The Ti–F complex (Ti_Si–F_C) in 4H-carborundum (4H polytype, charge +3, on the C site with 4 Si at 1.88 to 1.90 Å and the Si site with 4 C at 1.88 to 1.89 Å, atom: C with 3 Si at 1.88 to 1.89 Å and 1 Ti at 1.96 Å, 2.0 Å from the defect) was studied in HSE06 ΔSCF on r2SCAN geometries (remark: such values missed their lab check), where its C 1s core-level shift relative to the same site in the perfect crystal equals 0.86 eV and its C 1s binding energy minus its site-averaged value in the defect-free lattice equals 0.83 eV.

The solute Pd on the (111) surface of Cu (space group Fm-3m) (unreconstructed, with the A step (close-packed, with a square microfacet), on the vicinal (557) surface with terraces 12.4 Å wide, one Pd per 7.6 Å of step) was studied in PBEsol (remark: the same calculation in r2SCAN+rVV10 missed its lab check; the binding is too near zero to tell its sign), where its energy gain on moving from the preferred terrace site to the preferred step site (positive if more stable at the step) equals 0.05 eV, its change in step energy per unit length on moving Pd from the terrace to the step equals -7 meV/Å, its log10 of the step-to-terrace site occupancy ratio (most stable site of each, dilute Boltzmann estimate at 25 °C) equals 0.9, its log10 of the step-to-terrace site occupancy ratio (most stable site of each, dilute Boltzmann estimate at 200 °C) equals 0.6 and its log10 of the step-to-terrace site occupancy ratio (most stable site of each, dilute Boltzmann estimate at 400 °C) equals 0.4.

Within r2SCAN+rVV10//rev-vdW-DF2, BH2 adsorbed on Rh(111) precovered with 2.5 Me-amd per nm² (1.57 nm² cell, Me-amd: N,N'-dimethylacetamidinate) (remark: the same calculation in rev-vdW-DF2 missed its lab check on clean surfaces; the slab's lower magnetic state isn't used) is found to have a formation energy ΔEf with respect to gaseous BH₃ and H₂ of -2.51 eV.

Within r2SCAN+rVV10, the band of the B-O stretch of O bonded to B and Si (one mode per cell) at the reacting site after the step O-SiMe3* + BCl3 → O-BCl2* + SiMe3Cl (earlier: SiMe3(NMe2) binds at O-H and loses NMe2 as HNMe2) on hydroxylated α-cristobalite SiO₂(101) (single silanols, 4.9 OH/nm²) (1.6 nm² cell) (remark: such values missed their lab check in r2SCAN+rVV10; the product may have lower forms) is found to have a harmonic normal-mode frequency of 1424 cm⁻¹ and a ν̃_harm with H replaced by ²H of 1424 cm⁻¹.

The Mg–Ge complex (Mg_Ga–Ge_Ga) in β-gallia (charge +1, spin 1/2, on the Ga site with 4 O at a mean 1.84 Å and the Ga site with 6 O at a mean 2.00 Å, about C1 symmetry, nucleus: Ge with 4 O at 1.73 to 1.77 Å, part of the defect, 3.71 Å from the atom with the most spin) was studied in PBEsol on HSE06 geometries, where its germanium-73 quadrupole coupling constant (QCC) equals 25.1 MHz and its spin density integrated over the atom's Voronoi cell equals 0.000 electrons.

The band of the symmetric Si-N stretch of NH bonded to two Si (mixed with the rock of CH3 bonded to Si; Si-C stretch of CH3 bonded to Si; one mode per cell) at the reacting site after the step N-H* + SiMe3(NMe2) → N-SiMe3* + HNMe2 on Si(100)-(2×1):H,NH₂ (one of each per dimer, NH₂ at the same end of every dimer in a row) (1.2 nm² cell) was studied in PBEsol (remark: the product may have lower forms), where its harmonic normal-mode frequency equals 650 cm⁻¹.

Within HSE06 on r2SCAN geometries, β-Ga₂O₃ (C2/m) with substitutional Se_Ga at a concentration of 1.6×10²¹ cm⁻³ (4.17% of Ga sites) (periodic array of neutral dopants, site beside 4 O, at the undoped r2SCAN lattice, site symmetry m, no spin-orbit coupling) (remark: not checked against measurements; another form is close in energy, and other methods may prefer it) is found to have a spin-down (minority) shift on doping of the lowest branch of the split conduction band edge of -3.221 eV, a spectral weight of the lowest level of the split conduction band edge (minority spin) of 12 %, a ΔE_CBM (doped − undoped, 2nd-lowest sublevel, minority spin) of 0.275 eV and a minority-spin spectral weight of the second-lowest CBM sublevel of 85 %.

Within r2SCAN with a full core hole, an O atom (neighbours Ga at 1.82 Å (which has 4 O), Zn at 1.95 Å (4 O), In at 2.02 Å (6 O), In at 2.61 Å (6 O); 3.82 Å from the defect) at an O vacancy (charge +2; the missing O was bonded to 1 In, 1 Ga and 1 Zn; nearest metals Zn at 2.3 Å, In at 3.3 Å, Ga at 3.3 Å and In at 3.6 Å) in amorphous InGaZnO4 of low density (4.75 g/cm³) (1 eV broadening, energy scale calibrated to ZnO's measured peak) (remark: not checked against measurements; a learned potential made the glass) is found to have an O K-edge XANES peak height (absolute cross section, peak 1 of 4) of 0.68 Mb, a cross section at the 2nd of 4 maxima in the O K-edge NEXAFS of 0.90 Mb, an O K-edge XANES peak cross-section (peak 3 of 4) of 0.95 Mb and an O K-edge XAS peak cross-section (peak 4 of 4) of 0.37 Mb.

An H atom (neighbours Zn at 1.69 Å (which has 4 O), Ga at 1.74 Å (4 O); nearest O at 2.45 and 2.46 Å) at interstitial H (charge -1; as H on metal; nearest metals Zn at 1.7 Å, Ga at 1.7 Å, Zn at 2.5 Å, Zn at 2.9 Å and Zn at 3.1 Å) in amorphous In-Ga-Zn oxide (In:Ga:Zn = 1:3:6) was studied in LAK on r2SCAN geometries (remark: such values missed their lab check, which had only other elements; a learned potential made the glass; usually not the lowest form at this charge; the sign means little, as η is near 1), where its electric quadrupole coupling constant C_Q of the ²H nucleus equals -0.045 MHz and its electric-field-gradient (EFG) asymmetry η equals 0.94.

Within optB88-vdW//rev-vdW-DF2, the reaction CH3NCH* → CH2NCH* + H* on Pt(111) (remark: not checked against measurements) is found to have a reaction energy with each species adsorbed separately of 0.37 eV.

One impact of a neutral 50 eV Ar atom on clean MgO(100) surface (incident along the normal, aimed at a point 0.1 Å from the middle of the widest gap between the top atoms, on a line that passes 1.40 Å from O at the top and 1.45 Å from Mg at the top, slab at 0 K) was studied in r2SCAN (remark: not checked against measurements; one trajectory, not a mean), where its energy of the relaxed slab containing the Ar, plus the ejecta at rest, minus that of the untouched slab and the free projectile equals 7.33 eV.

Within r2SCAN, an O atom (bonded to 1 In and 2 Ga; 3.37 Å from the defect) at an O vacancy holding one H (charge +1; as H on metal; the missing O was bonded to 1 In and 2 Ga; nearest metals Ga at 1.9 Å, In at 2.2 Å, Ga at 2.3 Å, Ga at 3.1 Å and Ga at 3.7 Å) in amorphous In-Ga oxide (In:Ga = 1:2) (remark: not checked against measurements; a learned potential made the glass; without the cell's charged background, about 0.2 eV higher per unit of positive charge; with the core hole its sign may differ) is found to have an O 1s binding energy shift in the initial-state approximation, relative to the O mean in the pristine film of 0.56 eV and an initial-state O 1s core-level binding energy shift relative to the same atom in the defect-free structure of 0.10 eV.

Within r2SCAN, a Mo atom (bonded to 1 O at 2.21 Å, 9 Mo at 2.59 to 3.25 Å and 1 Al at 2.75 Å; bonded to the added Al; in the electrode's outer plane) at Al on Mo's site (1.0 Å outside the electrode's outer plane) in a stack of metal-insulator-metal stack (amorphous Al₂O₃, Mo(110) electrodes, O excess of 6.2 atoms/nm²) (remark: one small model of the interface; the stack has a lower, rebuilt form) is found to have a ground-state Bader charge of Mo of 0.07 e.

Within r2SCAN, Ti at the Σ3 (111)[1-10] symmetric tilt grain boundary (coherent twin) in fcc Al (1.21 solute atoms per nm²) (remark: this method missed its lab check; the solute's site lies off the boundary plane) is found to have a solute segregation energy from its most stable site in bulk Al to the most favourable segregation site (negative for exothermic segregation) of 0.00 eV.

gas-phase ligand exchange between SiHCl(CH₃)₂ and Al(CH₃)₃ to form SiH(CH₃)₃ and Al(CH₃)₂Cl was studied in PW6B95-D3(BJ)//ωB97X-D3(BJ) (remark: not checked against measurements), where its heat of reaction ΔH at 298 K equals -66.2 kJ mol⁻¹.

Within HSE06 ΔSCF on r2SCAN geometries, a Ga atom (with a share of the trapped electrons; neighbours O at 1.83, 1.88 and 1.90 Å; nearest metal In at 2.95 Å; 2.68 Å from the defect) at an O vacancy holding one H (charge -1; as H on metal; the missing O was bonded to 4 In; nearest metals In at 2.1 Å, In at 2.2 Å, In at 2.3 Å, In at 2.4 Å and Ga at 2.7 Å) in amorphous In-Ga oxide (In:Ga = 2:1) (remark: not checked against measurements; a learned potential made the glass; it may ionize in a larger cell; metals trap two of the electrons, and in HSE06 such forms are almost never as stable as charge +1; without the cell's charged background, about 0.2 eV higher per unit of positive charge) is found to have a Ga 2p core-level shift (CLS) from the mean Ga binding energy in the pristine film of -0.98 eV.